harmonic transition-state theory on RPBE//rev-vdW-DF2 predicts that the bond-breaking step that turns adsorbed AlClI2 into adsorbed AlI2 plus chlorine adatom on Al/Ni-terminated NiAl(110) has a log10 of the backward rate constant in s⁻¹ (300 °C, per site at unit coverages) of 11.6 and a log10 of the reaction probability per collision from the gas (300 °C) of -1.5. harmonic transition-state theory on r2SCAN+rVV10//rev-vdW-DF2 predicts that the reaction SiH3SiH2SiH2* → SiH2SiH2* + SiH3* on Si/Ti-terminated C54-TiSi2(131) (axes a < b < c) (remark: the same calculation in rev-vdW-DF2 missed its lab check on barriers; the path may not begin at the reactant's pose) has a log10 of the backward rate constant in s⁻¹ (300 °C, per site at unit coverages) of 1.1. harmonic transition-state theory on optB88-vdW//rev-vdW-DF2 gives the reaction Cu(Me-amd)* → Cu* + Me-amd* on Al-terminated θ-CuAl2(001) (Me-amd: N,N'-dimethylacetamidinate) (remark: the same calculation in rev-vdW-DF2 missed its lab check on barriers; the surface itself rearranges; no saddle, as the path falls straight to the products) a log10 of the backward rate constant in s⁻¹ (300 °C, per site at unit coverages) of 6.3. harmonic transition-state theory on rev-vdW-DF2 gives the reaction MoO(NH)(OH)Cl2* → Mo(NH)(OH)Cl2* + O* on Mo/N-terminated β-Mo2N(001) (remark: this method missed its lab check on barriers; the program warned about an electronic state) a log10 of the backward rate constant in s⁻¹ (300 °C, per site at unit coverages) of -0.3. harmonic transition-state theory on RPBE//rev-vdW-DF2 predicts that CHNC(CH3)NC* dissociation into CH3C(N)NC* and CH* on the Al/Co-terminated CoAl(110) surface (remark: the program warned about an electronic state) has a log10 of the backward rate constant in s⁻¹ (300 °C, per site at unit coverages) of -2.4. harmonic transition-state theory on optB88-vdW//rev-vdW-DF2 gives the reaction CHNH2* → NH2* + CH* on Si-terminated PtSi(011) (axes b < a < c) (remark: the same calculation in rev-vdW-DF2 missed its lab check on barriers; the surface itself rearranges) a log10 of the backward rate constant in s⁻¹ (300 °C, per site at unit coverages) of 0.4. harmonic transition-state theory on RPBE//rev-vdW-DF2 gives the reaction SiCl4* → SiCl3* + Cl* on Si-terminated hexagonal MoSi2(10-11) a log10 of the backward rate constant in s⁻¹ (300 °C, per site at unit coverages) of 0.7 and a log10 of the reaction probability per collision from the gas (300 °C) of -15.3. harmonic transition-state theory on optB88-vdW//rev-vdW-DF2 gives the loss of one H atom from adsorbed AlHCl to the Ir(111) surface, leaving AlCl* and H* (remark: the same calculation in rev-vdW-DF2 missed its lab check on barriers) a log10 of the backward rate constant in s⁻¹ (300 °C, per site at unit coverages) of 12.3. harmonic transition-state theory on r2SCAN+rVV10//rev-vdW-DF2 predicts that the reaction AlH3I* → AlH3* + I* on Al-terminated γ-TiAl(110) (remark: the same calculation in rev-vdW-DF2 missed its lab check on barriers; the slab's lower magnetic state isn't used) has a log10 of the backward rate constant in s⁻¹ (300 °C, per site at unit coverages) of 11.5. harmonic transition-state theory on optB88-vdW//rev-vdW-DF2 predicts that MoBr4* dissociation to MoBr3* + Br* on Br/Mo(110) with an initial coverage of 5.3 Br atoms/nm² (supercell area of 1.12 nm²) (remark: the same calculation in rev-vdW-DF2 missed its lab check on clean surfaces' barriers; the layer rearranges into a higher form than its reference, and a lower one may exist; the barrier may be too high, as the path starts above the reactants' lowest state; no saddle, and the path may rise further) has a log10 of the backward rate constant in s⁻¹ (300 °C, per site at unit coverages) of 2.1. harmonic transition-state theory on RPBE//rev-vdW-DF2 predicts that the reaction SiHI3* → SiHI2* + I* on Ru/Si-terminated CsCl-type RuSi(110) (remark: it probably has a faster way to split; DFT didn't follow the whole path) has a log10 of the backward rate constant in s⁻¹ (300 °C, per site at unit coverages) of -4.3 and a log10 of the reaction probability per collision from the gas (300 °C) of -9.6. harmonic transition-state theory on optB88-vdW//rev-vdW-DF2 predicts that the loss of one O atom from adsorbed WOI2 to the W(110) surface, leaving WI2* and O* (remark: the same calculation in rev-vdW-DF2 missed its lab check on barriers; a bond is so stretched that an adsorbate may be little more than its pieces; further bonds break past the saddle) has a log10 of the backward rate constant in s⁻¹ (300 °C, per site at unit coverages) of 0.7. harmonic transition-state theory on rev-vdW-DF2 predicts that the reaction AlH2(Cp)* → AlH(Cp)* + H* on Al/Ir-terminated IrAl(110) (remark: this method missed its lab check on barriers; the saddle has no imaginary mode on a rigid slab) has a log10 of the backward rate constant in s⁻¹ (300 °C, per site at unit coverages) of 10.7 and a log10 of the reaction probability per collision from the gas (300 °C) of 0.0. harmonic transition-state theory on r2SCAN+rVV10//rev-vdW-DF2 gives cleavage of iodine from surface-bound SiI4, with SiI3 and I both staying adsorbed, on NiSi2(111) terminated by silicon (remark: the same calculation in rev-vdW-DF2 missed its lab check on barriers) a log10 of the backward rate constant in s⁻¹ (300 °C, per site at unit coverages) of -0.8 and a log10 of the reaction probability per collision from the gas (300 °C) of 0.0. harmonic transition-state theory on rev-vdW-DF2 predicts that H2O(ad) + O(ad) → 2 OH(ad) on (111)-oriented Ni (remark: this method missed its lab check on barriers) has a log10 of the backward rate constant in s⁻¹ (300 °C, per site at unit coverages) of 8.3. harmonic transition-state theory on rev-vdW-DF2 gives the reaction Rh(C2H4)2(Cp)* + O* → Rh(C2H4)2* + cyclo[CH(O)CHCHCHCH]* on Rh(111) (remark: this method missed its lab check on barriers; the barrier may be too low, as DFT didn't follow the whole path; only an estimate, as no saddle converged) a log10 of the backward rate constant in s⁻¹ (300 °C, per site at unit coverages) of 1.4.